{"compound": "CmO", "space_group": "Fm-3m", "method": "LDA+U+SOC", "remark": "not the ground state", "maximum atom-resolved spin moment [μB]": 6.313, "largest magnitude of the atomic orbital moment μL [μB]": 0.131}
{"compound": "CdS", "space_group": "P63mc", "system": "neutral Cd interstitial, 32-atom cell", "experiment": "undoped CdS (phase not stated): band gap 2.42 eV (direct, bulk)", "method": "hybrid DFT (HSE06)", "theoretical widest band gap in the vicinity of the Fermi level [eV]": 0.863, "theoretical E_LUMO − E_HOMO [eV]": 0.340}
{"compound": "Hf3Nb6Al5Hg", "space_group": "Amm2", "system": "pair arrangement: intermediate", "method": "DFT (r2SCAN)", "DOS near EF (about ±0.4 eV) [states/eV per atom]": 0.667, "pair interaction energy (negative = attractive) [eV]": -0.191}
{"compound": "In2Ga2Al2N3AsP2", "space_group": "P1", "method": "PET-OMat-S (machine-learned potential)", "longitudinal acoustic velocity (polycrystalline average) [km/s]": 5.615, "speed of sound (shear waves, polycrystal) [km/s]": 3.087, "θD^el [K]": 394.9}
{"compound": "HfSnS4", "space_group": "Pmc21", "system": "isolated sheet, 2L", "method": "HSE06+D3", "electron affinity χ [eV]": 6.02}
{"compound": "PtZnIn", "system": "thin (110)-oriented layer, ~11 Å thick, outermost In replaced by Sn", "method": "hybrid DFT (HSE06)", "theoretical energy gap [eV]": 0.00}
{"compound": "Bi3SbSi6S18", "space_group": "P3", "method": "DFT (r2SCAN)", "remark": "doubtful: the cell and its end members may not have kept one structure", "excess enthalpy over a mechanical mixture of P63/m Bi2Si3S9 and P63/m Sb2Si3S9 [meV/atom]": 1.146}
{"compound": "Mg2SeBr2", "space_group": "C2/m", "method": "rVV10", "cell volume per atom [Å³/atom]": 24.7}
{"compound": "ScAgGa", "system": "thin (100)-oriented layer, thickness ≈ 9 Å, indexed as {11-20} in the underlying hexagonal cell, Au substituted for the outermost Ag", "method": "BEEF-vdW", "DOS near EF (about ±0.2 eV) [states/eV per atom]": 0.763}
{"compound": "MgCd3Se3Te", "space_group": "P3m1", "system": "As atom occupying a Se lattice site (AsSe) (site 3 of 3), sublattice concentration 1/12", "method": "DFT (r2SCAN)", "ΔE_sub [eV]": 2.06}
{"compound": "ZrSnTe3S", "system": "isolated sheet", "method": "MS-B86bl", "DOS near EF (about ±0.4 eV) [states/eV per atom]": 0.245}
{"compound": "φ-AgIn2", "space_group": "I4/mcm", "system": "Fe substituting for Ag, 1 in 8", "method": "DFT (PBEsol)", "DOS near EF (about ±0.4 eV) [states/eV per atom]": 0.477, "spin polarisation in the vicinity of the Fermi level [%]": -19.96, "total spin moment per cell [μB]": 1.97, "maximum atom-resolved spin moment [μB]": 2.147}